Simulation summary

PET-OMAD-S (machine-learned potential) predicts that TiNbVBi (I4/mmm) (ε_biax = +0.5% in the (100) plane) has a lowest optical phonon at the zone centre (negative if imaginary) of 59.01 cm⁻¹. PET-OMat-S (machine-learned potential) predicts that Ni5Ag (P4/mmm) has a lowest optical phonon at the zone centre (negative if imaginary) of 84.96 cm⁻¹.